Computed values

With r2SCAN+rVV10, we obtain for SiH(NMe2)3 adsorbed on Si(100)-(2×1), with one NH2 and one H on each dimer, and every NH2 on the same side of the row (molecularly adsorbed at 0.85 per nm²) a deformation energy of the surface of 0.01 eV, a deformation energy of the adsorbate of 0.01 eV, an interaction energy of the deformed adsorbate and surface of -0.66 eV and a nonlocal dispersion term of the adsorption energy of -0.47 eV.

With RPBE on r2SCAN+rVV10 geometries, we obtain for an Pd adatom on free-standing bicrystalline graphene with a pentagon-heptagon tilt boundary, θ = 21.8° (remark: not checked against measurements; assumes that the spin changes freely) a barrier to pass through the sheet from where it lands of 6.21 eV.

Calculations on an O atom (neighbours Ga at 1.76 Å (which has 3 O), Ga at 1.79 Å (4 O); 2.21 Å from the defect) at an O vacancy holding one H (charge +1; as H on metal; the missing O was bonded to 3 Ga; nearest metals Ga at 1.7 Å, Ga at 1.8 Å, Ga at 2.2 Å, Ga at 3.5 Å and Ga at 3.5 Å) in amorphous Ga-Zn oxide (Ga:Zn = 5:1) with LAK ΔSCF on r2SCAN geometries (remark: not checked against measurements; a learned potential made the glass; without the cell's charged background, about 0.2 eV higher per unit of positive charge) yield a core-level O 1s binding-energy shift (relative to its element's mean in the defect-free film) of -0.52 eV.

Calculations on the aqueous reaction HF + SiH(OH)(PH2)(SiH3) → SiF(OH)(PH2)(SiH3) + H2 (undissociated molecules at 1 mol/L in pure water, no explicit solvent) with DLPNO-CCSD(T)/CBS//B3LYP-D4 plus ωB97M-V/SMD solvation (remark: checked against only a few measurements; the continuum hydrates HF too weakly) yield a Gibbs energy of reaction at 25 °C of -111.7 kJ/mol.

Calculations on one Au atom on substrate-free monolayer 1H-WSe$_{2}$ with a W-centred vacancy complex that includes all six Se neighbours, three from each face (initial adsorption site, periodic layer of 74 atoms per supercell) with r2SCAN+rVV10 yield a highest filled level relative to the vacuum (on the atom's side) of -5.36 eV and a lowest empty level relative to the vacuum (on the atom's side) of -4.97 eV.

With transition-state theory on rev-vdW-DF2//r2SCAN+rVV10, we obtain for the reaction SiH4(g) → SiH3* + H* (dissociative adsorption) at the two atoms of one dimer (bare Ge and bare Ge) on clean Si(001)-(2×1) (2.36 nm² supercell) (remark: r2SCAN+rVV10 missed its lab check on barriers) a log10 of the rate of crossing the barrier in s⁻¹ (from the gas at 1 Torr, per free site, 400 °C) of 0.6, a log10 of the rate of crossing the barrier in s⁻¹ (from the gas at 1 Torr, per free site, 600 °C) of 1.2, a log10 of the rate of crossing the barrier in s⁻¹ (from the gas at 1 Torr, per free site, 800 °C) of 1.7, a log10 of the rate of crossing the barrier in s⁻¹ (from the gas at 1 Torr, per free site, 1000 °C) of 2.1, a log10 of the rate constant of crossing the barrier in s⁻¹ (from the adsorbed state, 400 °C) of 7.6 and a log10 of the rate constant of crossing the barrier in s⁻¹ (from the adsorbed state, 600 °C) of 8.7.

Calculations on a metal–insulator–metal stack of a-HfO$_{2}$ between TiN(001) electrodes, with 5.2 more O atoms per nm² (interface no. 1) with GGA-PBEsol (remark: one small model of the interface; the same calculation in HSE06 failed its lab check on electron barriers) yield a hole barrier from the Fermi level to the oxide's VBM of 1.80 eV.

With ωB97M-V/C-PCM//B3LYP-D4, we obtain for the aqueous cleavage of the Si-Cl bond of SiH(SiH3)2-Cl (a cluster model of silicon after a halogen's etch) by OH⁻ (3 further explicit waters, etchant at 1 mol/L, direct path with no adduct) (remark: this method missed its lab check; no saddle was found, so a constrained structure stands in for it; in ωB97M-V/SMD it lies below a neighboring minimum, so is no barrier from that side) a Gibbs energy of the transition state relative to the separated reactants (Si-O forms, Si-Cl breaks and H transfer, 25 °C) of 39.2 kJ/mol.